Simulation summary

Task: estimate the PET-MAD-S 1.6 (machine-learned potential) result for SnSi₃Ge₄ (P-4m2) (+1.6% [001] uniaxial strain, lateral dimensions fixed).
Answer: lowest ω_opt(Γ) (< 0 if imaginary) 63.79 cm^-1